When a (1 1 0) slab of Al₅Rh₄Ti (P4/mmm, No. 123) (6.3 Å thick film) is calculated with PBEsol, the E_surf is 2.07 J/m2.
When a neutral Sb-site vacancy (V_Sb) in Ni₃Sb (I4/mmm, No. 139) (calculated in a cell of 32 atoms) is calculated with HSE06, the D(E) averaged from about 0.4 eV below to about 0.4 eV above E_F is 0.637 states/eV per atom.